Computed values

Calculations on the (110) face of CdSn3Se4 (P4/mmm, tetragonal) (5.9 Å slab) with BLYP (remark: doubtful: it includes the strain energy of another functional's geometry) yield a surface formation energy of 0.06 J/m².
With DFT (PBEsol), we obtain for Mn2SnPb3 (Fmm2, orthorhombic) a net spin moment of 0.93 μ_B/atom.
With HSEsol, we obtain for a (110) surface slab of aluminum selenide (thickness ≈ 7 Å, Te substituted for the outermost Se) an IP of 6.22 eV.
With SevenNet-0+D3(BJ) (machine-learned potential), we obtain for Te_Br in H6AlO4Br (C2/c, monoclinic) (1 of 4 replaced) a substitution energy of 2.71 eV.